DFT results

HfAu₃ (#59), in the setting with a < b; LAK (remark: not checked against measurements); ballistic-limit conductance per cross-sectional area, current crossing the (111) plane 0.517 ×10¹⁵ S/m²; ballistic conductance per area, mean over all planes 0.534 ×10¹⁵ S/m²
HfS₂, P-3m1 phase, with 1.04% of S replaced by Cl (3.1 × 10^20 cm^-3), bulk layered material, ordered neutral dopants, lattice constants fixed at pristine r2SCAN+rVV10 values, SOC neglected; LAK on r2SCAN+rVV10 geometries (remark: not checked against measurements); calculated E_g (undoped host) 1.620 eV
reaction Ta(N(CH3)2)5* → Ta(N(CH3)2)4* + N(CH3)2* on N-terminated ε-TaN(10-11); harmonic transition-state theory on rev-vdW-DF2 (remark: this method missed its lab check on barriers); log10(k_1/s⁻¹), forward step, T = 200 °C 10.8; log10(k_1/s⁻¹), forward step, T = 300 °C 11.3; log10(k_1/s⁻¹), forward step, T = 400 °C 11.6; log₁₀(k_−1/s⁻¹), reverse step, per site with θ = 1 for each reacting adsorbate, T = 300 °C -11.1
α-cristobalite SiO2(101) with 4.9 single silanols per nm², band of the bend of CH bonded to two C and Hf (mixed with the C-C stretch of CH bonded to two C and Hf; the 3rd highest in wavenumber of 5 such; 2 modes per cell) at the reacting site before the step O-Hf(C5H5)(OH)2* + H2O → O-Hf(OH)3* + CpH (earlier: HfCp(NMe2)3 binds at O-H and loses NMe2 as HNMe2, then H2O replaces the grafted group's NMe2 with OH, releasing HNMe2 (twice)), 1.6 nm² cell; r2SCAN+rVV10; relative weight of the specified vibration in the band 58 %
bond-breaking step CH₃OH* → CH₂OH* + H* on oxygen-precovered rhodium (111), 11.9 O nm⁻², periodic surface cell of 1.01 square nanometres; harmonic transition-state theory on RPBE//rev-vdW-DF2 (remark: the layer rearranges into a higher form than its reference, and a lower one may exist; the barrier may be too high, as the path starts above the reactants' lowest state); log₁₀(k_−1/s⁻¹), reverse step, per site with θ = 1 for each reacting adsorbate, T = 300 °C 11.0
wurtzite AlN (#186), complex formed by a Zn atom occupying an Al lattice site and a N vacancy, charge +1, spin 1/2, about Cs symmetry, nucleus: Al with 4 N at 1.84 to 1.90 Å, 3.14 Å from the atom with the most spin; DD-PBE0 on HSE06 geometries (remark: the isotropic part lacks core polarization); ²⁷Al Fermi contact coupling A_iso 8.07 MHz; axial part b of the aluminum-27 hyperfine interaction (A∥ = A_iso + 2b) 0.37 MHz
substitutional gallium on an zirconium site in a-Ru₅₀Zr₅₀, unweighted average over sites; r²SCAN (remark: this method missed its lab check; a learned potential made the glass; only 1 site gave a value; sites were chosen for an easy hop of the host's atom); Q − Q_self for the vacancy hop, with Zr as the self-diffusing atom (barrier difference less binding) -0.12 eV
the second intermediate in the aqueous cleavage of the Si-N bond of Si(NH2)2(OH)-NH2 (a cluster model of silicon nitride) by H3PO4 with H3O⁺, 3 further explicit waters, etchant at 1 mol/L, its parts already together, associative path; at this point: adduct; ωB97M-V/SMD//B3LYP-D4; bond order (Wiberg) of the Si–N linkage to the departing fragment 0.48; charge of the central Si in Knizia's intrinsic atomic orbital scheme 1.84 e; IAO atomic charge on the departing N atom -0.77 e
cubic InP (#216), B atom occupying a P lattice site, charge state 0, 2 unpaired spins; HSE06 (partly with r2SCAN force constants) + T-matrix (remark: not checked against measurements; leaves out scattering by the defect's spin or reorientation; rough, as its electronic state depends on the k-points); minimum resonant phonon-scattering frequency, sharp or broad, from the phase shifts δ(ω) 0.73 THz
gas-phase protolysis Sc(Me-amd)Cp2 + HCl → ScCp2Cl + HMe-amd, HMe-amd: N,N'-dimethylacetamidine, Me-amd: N,N'-dimethylacetamidinate; transition-state theory with Eckart tunneling on PBE0-D3(BJ)//ωB97X-D3(BJ) (remark: the same calculation in ωB97M-V missed its lab check on rates; overstated, as the saddle lies below the reactants); common logarithm of the high-pressure limiting rate coefficient in cm³ molecule⁻¹ s⁻¹ at 100 °C -13.5; common logarithm of the high-pressure limiting rate coefficient in cm³ molecule⁻¹ s⁻¹ at 200 °C -13.8; common logarithm of the high-pressure limiting rate coefficient in cm³ molecule⁻¹ s⁻¹ at 300 °C -14.0; common logarithm of the high-pressure limiting rate coefficient in cm³ molecule⁻¹ s⁻¹ at 400 °C -14.1
Ru (#194), Si-O pair (Si on Ru's site and interstitial O), 96-site supercell, pair distance 1.67 Å, no shared host neighbors, O coordinated to 3 Ru; PBEsol on rescaled r2SCAN geometries (remark: not checked against measurements); pair binding energy (positive when binding is favorable) 1.329 eV
amorphous 2:3:1 indium-gallium-zinc oxide, In atom (bonded to 4 O and 2 H; to 6 O without the defect; 1.91 Å from the defect) at an O vacancy holding two H (charge 0; as two H on metals; the missing O was bonded to 1 In and 2 Ga; nearest metals Ga at 2.0 Å, In at 2.1 Å, Ga at 2.5 Å, In at 3.0 Å and Ga at 3.4 Å); r²SCAN (remark: not checked against measurements; a learned potential made the glass; with the core hole its sign may differ); initial-state ΔBE(In 1s) vs. the In mean in the defect-free film 0.66 eV; change in the atom's initial-state In 1s binding energy on introducing the defect 0.48 eV
uncovered (101̄0) face of ZnO in the wurtzite structure, reaction AlMe2(OiPr) → AlMe(OiPr)* + Me* (dissociative adsorption), 1.34 nm² simulation cell; r2SCAN+rVV10; zero-point correction to E_a from the adsorbed state 0.00 eV; ZPE(TS) − ZPE(separated reactants) 0.03 eV; ZPE shift of the initial-state adsorption energy (before reaction) 0.02 eV; zero-point vibrational energy (ZPVE) correction to the reaction energy of the product relative to the separated reactants 0.03 eV
Zr at the Mo(110)/bilayer graphene coincidence interface, one solute atom per 1.12 nm², matched at 16:22 surface cells, rotated by 6.2°, graphene strained by -0.1% and -2.6%; RPBE+D4 (remark: the same calculation in r2SCAN missed its lab check; an idealized interface, with no sites tried inside the graphene; its dispersion energy is unsure; its electronic state is unsure); change in work of separation per solute atom (Rice-Wang model, solute left on the graphene surface, negative for embrittlement) 5.09 eV
clean monoclinic ZrO₂(1̄11) surface, band of the antisymmetric deformation of CH3 bonded to N (mixed with the umbrella of CH3 bonded to N; the higher in wavenumber of 2 such; 2 modes per cell) at the reacting site after the step SiMe3(NMe2) → SiMe3* + NMe2*, slab model with a cell area of 1.3 nm²; GGA-PBEsol (remark: not checked against measurements; the product may have lower forms); IR intensity per cell with the field normal to the surface 5.2 km/mol
anatase TiO2 (I41/amd), Cr on Ti's site, net spin 1 μB at charge +3 and 2 μB at charge +2; r2SCAN + one-dimensional multiphonon theory with HSE06 coupling (remark: the same atoms are lower as another defect; the spin is unsure; a lower electronic state was found; the carrier changes its orbital on the way; from an extrapolated curve; other routes probably dominate; such values missed their lab check badly, and real capture can be far faster); electron capture cross section by direct multiphonon emission at room temperature for the defect in charge state +3 1.6e-18 cm²
amorphous 2:1:2 indium-gallium-zinc oxide, O atom (bonded to 3 In and 1 Zn; 3.17 Å from the defect) at an O vacancy (charge +2; the missing O was bonded to 2 In and 1 Zn; nearest metals In at 2.2 Å, In at 2.3 Å, Zn at 2.5 Å, Zn at 2.9 Å and Ga at 3.5 Å); r²SCAN (remark: not checked against measurements; a learned potential made the glass; without the cell's charged background, about 0.2 eV higher per unit of positive charge; with the core hole its sign may differ); initial-state ΔBE(O 1s) vs. the O mean in the defect-free film 0.28 eV; change in the atom's initial-state O 1s binding energy on introducing the defect 0.38 eV
monoclinic HfO₂ (#14), complex formed by a Zr atom occupying a Hf lattice site and the N interstitial, charge +2, spin 1/2, about C1 symmetry, nucleus: Hf with 7 O at 2.03 to 2.26 Å and 1 N at 2.93 Å, 2.93 Å from the atom with the most spin; DD-PBE0 on HSE06 geometries; local spin population from Voronoi analysis 0.007 electrons
interface-adjacent O interstitial in the Al₂O₃/Al₀.₂₅Ga₀.₇₅N(0001) heterostructure, 0.5 Å into the Al0.25Ga0.75N from interface 1, the Ga face, (0001), of Al0.25Ga0.75N against Al2O3, bonded to 1 Al + 3 Ga at charge +2, bonded to 1 Al + 2 Ga at charge -2; HSE (remark: one site in one model; includes a wider rearrangement of the stack; the defect moves or rebonds away from this site; this method missed its lab check); defect transition level (+2/+1) above E_V of Al₀.₂₅Ga₀.₇₅N 0.89 eV; depth of the (+2/+1) level below the Al₀.₂₅Ga₀.₇₅N conduction band minimum 2.82 eV; (+2/+1) charge transition level above the a-Al₂O₃ VBM 1.12 eV; (+2/+1) charge transition level below the CBM of amorphous Al₂O₃ 4.32 eV; defect transition level (+1/0) above E_V of Al₀.₂₅Ga₀.₇₅N 1.30 eV; depth of the (+1/0) level below the Al₀.₂₅Ga₀.₇₅N conduction band minimum 2.41 eV
bond-breaking step CH₃CH₂I* → CH₂CH₂I* + H* on iodine-precovered iridium (111), 4.8 I nm⁻², periodic surface cell of 1.03 square nanometres; optB88-vdW//rev-vdW-DF2 (remark: not checked against measurements); energy of reaction with all species adsorbed separately 0.08 eV
wurtzite GaN (P63mc), Mg on Ga's site next to Mg on Ga's site, charge -1, spin 1/2, about Cs symmetry, nucleus: Ga with 4 N at 1.91 to 1.96 Å, 3.7 Å from the atom with the most spin, mean of 2 alike; HSE; ⁶⁹Ga nuclear quadrupole coupling eQV_zz/h -11.6 MHz; EFG asymmetry (V_xx − V_yy)/V_zz 0.49; local spin population from Voronoi analysis -0.001 electrons; local p-channel spin population (PAW-sphere projection) -0.001 electrons
hydroxylated α-Al2O3(1-102), with 4.1 terminal OH and 4.1 bridging OH per nm², after adsorbing 3.3 HCl per nm², removal of one surface atom as AlCl3(g), 1.22 nm² cell; r2SCAN+rVV10 (remark: not checked against measurements; an upper bound; the starting surface has a lower form); energy required for removal at the least strongly held site found, any ligands being taken from the surface 6.05 eV
single CuInP₂S₆-type layer of CuLaP₂Se₆, nonpolar reference, fully relaxed; LDA (remark: not checked against measurements); relative energy with respect to the polar structure 136.56 meV per 10-atom cell
dissociation of adsorbed Si₃H₈ into adsorbed SiH₃SiH₂ and SiH₃ on the Ru/Si-terminated (110) surface of CsCl-structured RuSi bearing 14.4 Si atoms per nm², periodic surface cell of 0.97 square nanometres; harmonic transition-state theory on rev-vdW-DF2 (remark: this method missed its lab check on clean surfaces' barriers; the surface itself rearranges); log₁₀(k_−1/s⁻¹), reverse step, per site with θ = 1 for each reacting adsorbate, T = 300 °C -2.3